First-principles data

1. HfInCuSe3 (space group Cmcm): DFT (r2SCAN) electron mass parallel to the a-axis 0.24 m_0, electron effective mass along c 1.6 m_0, effective electron mass in the b direction 3.8 m_0
2. NaMg2Se2O7H (space group Pnma): DFT (r2SCAN) electron mass parallel to the a-axis 1.3 m_0, effective electron mass in the b direction 2.2 m_0, electron effective mass along c 4.0 m_0
3. GaPO3Se (space group P1): DFT (r2SCAN) m_e* at 8° from [111] 0.38 m_0, m_e* at 14° from [1−1−1] 0.48 m_0, m_e* at 26° from [01−1] 0.66 m_0
4. palladium difluoride (space group P21/c): r2SCAN+rVV10 effective electron mass at 4° to the c direction 2.1 m_0, electron effective mass m* along a direction tilted 4° from the reciprocal axis a* 2.4 m_0, effective electron mass in the b direction 2.8 m_0
5. GaCuLa2Se5 (space group Cmc21): r2SCAN+rVV10 electron mass parallel to the a-axis 0.17 m_0, electron effective mass along c 0.68 m_0, effective electron mass in the b direction 0.72 m_0
6. Ba3GaB3O9 (space group R-3): DFT (r2SCAN) effective mass of electrons in the (001) plane 0.87 m_0, electron effective mass along c 0.65 m_0
7. CuPbP2O7 (space group P21/c): DFT (r2SCAN) effective electron mass in the b direction 46 m_0
8. niobium oxide phosphate (space group P4/n): DFT (r2SCAN) effective mass of electrons in the (001) plane 2.0 m_0, electron effective mass along c 7.9 m_0
9. C13H13BrCuN2O2 (space group P-1): r2SCAN+rVV10 effective electron mass at 5° to the c direction 29 m_0
10. Ba10N5ICl4 (space group R-3m): r2SCAN+rVV10 effective mass of electrons in the (001) plane 0.57 m_0, electron effective mass along c 1.9 m_0
11. MnRb2H5 (space group P4/mmm): DFT (r2SCAN) effective mass of electrons in the (001) plane 0.73 m_0
12. NdMoO4Cl (space group Pbam): DFT (r2SCAN) electron effective mass along c 1.6 m_0, electron mass parallel to the a-axis 1.7 m_0
13. RaC2O4·H2O (space group C2/m): DFT (r2SCAN) m_e* at 3° from a 2.5 m_0, effective electron mass in the b direction 2.5 m_0, effective mass of electrons at an angle of 3° to the normal of the ab plane 3.6 m_0
14. ZnNdPO (space group R-3m): DFT (r2SCAN) effective mass of electrons in the (001) plane 0.66 m_0, electron effective mass along c 1.7 m_0
15. TiLi4F7 (space group Imm2): r2SCAN+U electron mass parallel to the a-axis 24 m_0, effective electron mass in the b direction 40 m_0
16. Cu2Na3O4 (space group P21/c): DFT (r2SCAN) effective electron mass in the b direction 0.61 m_0, m_e* at 6° from a 1.2 m_0, effective mass of electrons at an angle of 6° to the normal of the ab plane 8.0 m_0
17. VTaO4 (space group Cmmm): r2SCAN+U effective electron mass in the b direction 0.53 m_0, electron effective mass along c 0.63 m_0, electron mass parallel to the a-axis 8.6 m_0
18. copper(II) tantalate (space group Imm2): DFT (r2SCAN) effective electron mass in the b direction 7.3 m_0, electron mass parallel to the a-axis 11 m_0, electron effective mass along c 31 m_0
19. K2PbUSe4 (space group P2/m): r2SCAN+rVV10 effective electron mass in the b direction 2.7 m_0, electron effective mass along c 6.2 m_0
20. NbCs2Br2Cl4 (space group I4/mmm): r2SCAN+rVV10 effective mass of electrons in the (001) plane 3.2 m_0, electron effective mass along c 2.9 m_0
21. MgBeTe2 (space group P-4m2): r2SCAN+rVV10 effective mass of electrons in the (001) plane 0.56 m_0, electron effective mass along c 0.49 m_0
22. Sr2ZnRhO6 (space group R-3): DFT (r2SCAN) effective mass of electrons in the (001) plane 1.9 m_0, electron effective mass along c 1.5 m_0
23. ferric selenate (space group P21/c): r2SCAN+U electron mass parallel to the a-axis 8.8 m_0, effective electron mass along c* 32 m_0, effective electron mass in the b direction 35 m_0
24. ReAc2O5 (space group I4/m): DFT (r2SCAN) effective mass of electrons in the (001) plane 9.5 m_0, electron effective mass along c 6.6 m_0
25. GaYRb2Si4O12 (space group C2/c): DFT (r2SCAN) effective electron mass at 13° to the c direction 0.51 m_0, effective electron mass in the b direction 0.56 m_0, electron effective mass m* along a direction tilted 13° from the reciprocal axis a* 0.59 m_0
26. VRb2SeS2 (space group C2/m): r2SCAN+rVV10 effective mass of electrons at an angle of 20° to the normal of the ab plane 1.5 m_0, m_e* at 20° from a 3.3 m_0, effective electron mass in the b direction 6.3 m_0
27. BaLi3Sb2 (space group C2/m): r2SCAN+rVV10 electron effective mass along c 0.23 m_0, effective electron mass in the b direction 0.56 m_0, conduction-band effective mass along the bc-plane normal 20 m_0
28. KBi3O4Cl2 (space group Amm2): DFT (r2SCAN) electron mass parallel to the a-axis 0.40 m_0, effective electron mass in the b direction 0.41 m_0, electron effective mass along c 21 m_0
29. Rb4AuHCl2 (space group P2/m): r2SCAN+rVV10 effective electron mass in the b direction 0.44 m_0, electron effective mass m* along a direction tilted 13° from the reciprocal axis a* 0.57 m_0, effective electron mass at 13° to the c direction 0.76 m_0
30. ZnSr2P2 (space group Cmc21): r2SCAN+rVV10 electron mass parallel to the a-axis 0.17 m_0, electron effective mass along c 0.65 m_0, effective electron mass in the b direction 1.3 m_0
31. Mn3Se4O12 (space group P-1): r2SCAN+U+rVV10 m_e* at 4° from [1−11] 2.6 m_0, m_e* at 21° from [10−1] 5.3 m_0, effective mass of electrons at an angle of 3° to the crystallographic b axis 20 m_0
32. TaBaSbO6 (space group P-31c): DFT (r2SCAN) effective mass of electrons in the (001) plane 0.53 m_0